At the DFT (r2SCAN) level, substitutional Mg on the Cu site in cuprite (Cu₂O) (1 in 16) shows a lattice constant a of 4.287 Å, a mean distance from the doped site to its 2 nearest neighbours of 1.914 Å and a change in volume per atom of 2.056 %.

At the PBE+D3 level, Cd₄SnSiO₈ (P2/m) shows an electron effective mass of 0.15 electron masses.

At the DFT (r2SCAN) level, a sheet of WSSe (remark: doubtful) shows an electron affinity of 4.0 eV.

According to PBE+D3(BJ), a sheet of InSbSeTe2 (R3m) (2 layers) has a mean distance to the nearest neighbour of 2.930 Å, a height between the outermost atoms of 16.43 Å and a mean spacing of the layers of 9.632 Å.

In experiments on CuO (monoclinic, C2/c), the formation enthalpy is -155.2 kJ/mol (298 K). At the DFT (PBEsol) level, CuO (P4₂/mmc) (remark: doubtful) shows a formation energy of -0.6 eV per atom.

According to DFT (r2SCAN), Cd₂SSe (100) (Pmn2₁) (8.4 Å film) has a computed smallest direct gap of 1.936 eV.

At the RPBE level, In (101̄1) (R3̄m) (14.4 Å film) (remark: doubtful) shows a density of states within about 0.2 eV of the Fermi level of 0.564 states/eV per atom.

According to DFT (PBE), ScInGa₂O₆ (101̄0) (P3̄m1) (11.5 Å film) has an electron affinity of 4.6 eV.

According to PET-OMat-S (machine-learned potential), Co₂NiPtSi₈ (I4/mmm) has a bulk modulus of 155 GPa.

According to DFT (PBE), substitutional Sc on the Ti site in a sheet of Ti₃SnS₈ (1 in 9) has a work function of 6.4 eV.

According to DFT (LDA), the (111) surface of AuSn2 (Fm-3m) (15.3 Å film) has a mean distance to the nearest neighbour of 2.844 Å, a distance between the film's outermost nuclei of 13.22 Å and a shortest distance between two atoms of 2.821 Å.

According to DFT (PBE), a sheet of ZrSe₃ has an electron affinity of 4.9 eV.

According to DFT (PBEsol), YRe₂SiB (Cmcm) has a volume of 16 Å³ per atom.

At the DFT (PBE) level, the (0001) surface of Li3Bi (P63/mmc) (12.7 Å film) (remark: doubtful: it includes the strain energy of another functional's geometry) shows a surface energy of 0.3 J/m².

At the vdW-DF-cx level, the (11-20) surface of LiCl (P63mc) (5.9 Å film) shows an ionization energy of 7.3 eV.

According to SCAN, the (100) surface of LiBeAs (P4/nmm) (11.3 Å film) has an ionization energy of 4.4 eV.

At the vdW-DF level, neutral antisite Li on the Hg sublattice (14-fold site) in Li₄MgHg₂Ge (R3m) (32-atom cell, from the pure elements) (remark: doubtful: it includes the strain energy of another functional's geometry) shows a formation energy of 0.6 eV.

Measurements on YNbO4 (M fergusonite (monoclinic), C2/c) find a highest zone-centre phonon of 832 cm⁻¹ (Raman-active modes only, Raman spectroscopy). According to MACE-MPA-0+D3(BJ) (machine-learned potential), YNbO₄ (P2/c) (remark: without LO-TO splitting) has a highest zone-center phonon of 765 cm⁻¹.

Experimentally, Sb2Te3 (R-3m) has a = 4.264, c = 30.424 Å. At the r2SCAN+D3(BJ) level, rhombohedral Sb₂Te₃ (R3̄m) (remark: doubtful: the k-mesh, or the interpolation on it, may be too coarse) shows a lattice constant c of 31.22 Å.

According to BLYP, a (100) film of ZrO₂ (about 9 Å thick, with Hf for the outermost Zr) has an electron affinity of 2.1 eV.

At the DFT (r2SCAN) level, the (100) surface of SrCu2O3 (Cmmm) (7.8 Å film) (remark: doubtful: it includes the strain energy of another functional's geometry) shows a surface energy of 1.0 J/m².

At the DFT (r2SCAN) level, substitutional Al on the Zn site (next to 4 S) in Zn₅S₃Se₂ (I4̄m2) (1 in 25) shows a lattice constant a of 3.904 Å, a lattice constant c of 27.56 Å, a mean distance from the doped site to its 4 nearest neighbours of 2.292 Å and a change in volume per atom of 1.022 %.

At the DFT (LDA) level, the (001) surface of beta-Li2SO4 (P21/c) (8.0 Å film) shows an electron affinity of 1.6 eV.

At the DFT (PBEsol) level, the (11-20) surface of SrGeTeS6 (P312) (6.3 Å film) (remark: doubtful: it includes the strain energy of another functional's geometry) shows a surface energy of -0.2 J/m².